First-principles data

With r²SCAN+rVV10, we obtain for Lu3NbOs4 in P4/mmm a formation energy of -0.3 eV/atom.
With r2SCAN, we obtain for TaMo2 in P-3m1 a formation energy of -0.1 eV/atom.
Calculations on rhombohedral MgSi2P2Cl2 in R3m, rhombohedral with r²SCAN+rVV10 yield a formation energy of -1.0 eV/atom.
With r2SCAN, we obtain for CsCl2F in Pnma a formation energy of -1.6 eV/atom.
With r2SCAN, we obtain for tetragonal TiN3 in P4/mmm, tetragonal a formation energy of -0.8 eV/atom.
With r²SCAN+U, we obtain for monoclinic Cu2Ti2SnO8 in C2/m, monoclinic a formation energy of -2.1 eV/atom.
With r²SCAN+rVV10, we obtain for triclinic LiW2O4Br5 in P-1, triclinic a formation energy of -1.6 eV/atom.
Calculations on orthorhombic YCuGaSi in Cmcm, orthorhombic with r2SCAN yield a formation energy of -0.7 eV/atom.
With r2SCAN, we obtain for orthorhombic RbLaSiO4 in P212121, orthorhombic a formation energy of -3.2 eV/atom.
With r2SCAN, we obtain for rhombohedral TiTa3C2N2 in R-3m, rhombohedral a formation energy of -1.1 eV/atom.
Calculations on LiBa4Ge2ON5 in P-1 with r2SCAN yield a formation energy of -1.0 eV/atom.
Calculations on GeSiC2 in P-4m2 with r2SCAN yield a formation energy of 0.0 eV/atom.
With r2SCAN, we obtain for monoclinic Al10Si2O19 in Pm, monoclinic a formation energy of -3.2 eV/atom.
Calculations on orthorhombic NiPt6I14 in Cmce, orthorhombic with r2SCAN yield a formation energy of -0.2 eV/atom.
Calculations on orthorhombic Al3B4 in Immm, orthorhombic with r2SCAN yield a formation energy of 0.0 eV/atom.
Calculations on rhombohedral HfNb3O6 in R-3, rhombohedral with r2SCAN yield a formation energy of -2.9 eV/atom.